Antisite potassium on the bismuth sublattice (KBi) in potassium bismuth fluoride KBi4F13 (I-4) was studied in r²SCAN with HSE06 band edges (remark: further charges may be stable), where its PL band width W(300 K) for electron capture by the -1 state equals 0.98 eV. Within DFT-r2SCAN, the (010) surface plane of calcium hafnium sulfide CaHfS3 (Pnma) (S termination above Hf, from the bulk band edges) is found to have a VBM depth below vacuum of 6.50 eV.